Simulation summary

| Crystal | Symmetry | Case | Method | Remark | Result |
|---|---|---|---|---|---|
| PtTa2S4Se2 | C2/m | - | rev-vdW-DF2 | - | ΔE_f -0.90 eV/atom |
| Ba4Bi2S | I4/mmm | at 4.5 GPa | DFT-PBEsol | doubtful: the gap is so narrow that the bands may be inverted | electron effective mass m* 0.29 m₀ |
| ScMnGe | P-62m | - | DFT-HSE06 | - | mean density of states in a window of roughly ±0.2 eV centred on E_F 0.283 states/eV per atom; near-E_F spin polarization -63.24 %; largest single-site spin moment (m_max) 4.185 μB |
| ScSbSeTe2 | R-3m | - | r2SCAN+D3(BJ) | - | unit cell dimension a 4.086 Å; lattice constant c 60.49 Å; density 5.706 g/cm³; mean NN distance 2.903 Å |
| PtCuAl6 | P4/mmm | - | EAM (force field) | - | lowest ω_opt(Γ) (< 0 if imaginary) 109.4 1/cm |
| Ag2AlGaS4 | I-4 | - | MS2 | doubtful: it includes the strain energy of another functional's geometry | ΔE_f -0.65 eV/atom |
| In3Ga3P5As | P3m1 | - | WC | - | electron effective mass m* 0.05 m₀ |
| NiFe3 | R-3m | - | DFT (LDA) | - | mean density of states in a window of roughly ±0.2 eV centred on E_F 1.100 states/eV per atom; ⟨v_F⟩ 2.832 10⁵ m/s; near-E_F spin polarization -37.80 %; largest single-site spin moment (m_max) 2.408 μB |
| Y2CoNi | P4/mmm | - | LDA (VWN) | - | net magnetization 0.09 μB/atom |
| HfZr4CN4 | R3m | +0.5% uniaxial strain along [1-100] | DFT-PBEsol | - | mean density of states in a window of roughly ±0.2 eV centred on E_F 0.307 states/eV per atom; strain energy E_s 0.302 meV/atom; uniaxial tensile stress (negative in compression) 1.843 GPa |
| C46H54Si2 | P-1 | - | HSE06+D3(BJ) | doubtful: the cell isn't fully relaxed | calculated lowest direct band-gap energy E_dir 1.825 eV; hole conductivity effective mass (directional harmonic mean) 2.259 m₀ |
| OsFeNi4 | Pmmm | - | DFT-r2SCAN | - | net magnetization 0.77 μB/atom |
| Ga3B4N6As | R3m | on the lattice of Al3B4N6As | OFR2 | - | mean density of states in a window of roughly ±0.4 eV centred on E_F 0.041 states/eV per atom |
| Al2SSe2 | I4_1md | at 2 GPa | DFT-HSE06 | - | volume 25.7 Å³/atom |
| MoMnNi2 | I4/mmm | - | OFR2 | doubtful: it includes the strain energy of another functional's geometry | ΔE_f -0.04 eV/atom |
| As2SSe2 | C2/m | at 2 GPa | DFT (LDA) | doubtful | absorption edge at α = 10 μm⁻¹ 1.021 eV; imaginary refractive index (589 nm) 2.525 |
| SrMg2InGe | I4mm | - | DFT-r2SCAN | doubtful: the average over energy may be far from the value at the Fermi level itself, and can even change the other way | mean density of states in a window of roughly ±0.4 eV centred on E_F 0.273 states/eV per atom |
| GeAsS3 | C2/m | on the lattice of SiAsS3 | DFT-HSE06 | doubtful | imaginary refractive index (589 nm) 0.000 |
| Sc5Ir4Pd | P4/mmm | - | DFT-r2SCAN | - | volume 16.9 Å³/atom |
| FeNi5 | P4/mmm | - | DFT-PBEsol | - | volume 10.5 Å³/atom |
| LiCa2AgCl6 | R3 | +2% biaxial strain in the (0001) plane, other dimensions held | DFT-r2SCAN | doubtful | hole conductivity effective mass (directional harmonic mean) 4.017 m₀ |
| YIrAgAl5 | C2/m | -1% uniaxial strain along [010] | DFT-r2SCAN | - | unit cell dimension a 8.504 Å; b 9.588 Å; lattice constant c 8.060 Å; density 6.013 g/cm³; mean NN distance 2.563 Å; shortest Ag nearest-neighbour distance 2.518 Å |
| Mo3Ru3Ga2 | R3m | - | optB88-vdW | doubtful: it includes the strain energy of another functional's geometry | ΔE_f -0.07 eV/atom |
| ordered Cs0.75Rb0.25Br | Im-3m | on the lattice of Cs3RbCl4 | DFT-PBEsol | without LO-TO splitting | highest Γ-point phonon frequency 118 1/cm |
| Ag2ZnSnSeTe3 | Cm | - | MACE-MPA-0 (machine-learned potential) | - | ΔE_f -0.28 eV/atom |
| Sc4Ir3 | R-3m | - | DFT (LDA) | doubtful: it includes the strain energy of another functional's geometry | ΔE_f -0.91 eV/atom |
| MoNi7 | P-6m2 | - | SevenNet-l3i5 (machine-learned potential) | - | elastic stiffness constant C44 56.45 GPa; ν_H 0.367; polycrystalline longitudinal elastic wave velocity v_l 5.770 km s⁻¹; aggregate shear-wave velocity V_S 2.646 km s⁻¹; Debye temperature from elastic constants 395.8 K |
| SnCd4Te5 | R3m | - | evGW@r2SCAN | - | calculated lowest direct band-gap energy E_dir 1.666 eV |
| Y6C2N | C2/m | +1.5% biaxial strain in the (010) plane | DFT-r2SCAN | - | d_max from Y to its first coordination shell 2.555 Å; out-of-plane strain normal to (010) -0.613 % |
| MgAgAs-type ErNiSb | - | - | PET-OMat-S (machine-learned potential) | - | polycrystalline longitudinal elastic wave velocity v_l 4.379 km s⁻¹; aggregate shear-wave velocity V_S 2.608 km s⁻¹; Debye temperature from elastic constants 312.0 K |
| YNi2Zn | Pmma | - | SevenNet-0 (machine-learned potential) | - | volume 16.0 Å³/atom |
| AsF3 | Fm-3m | - | PET-OMAD-S (machine-learned potential) | - | volume 9.7 Å³/atom |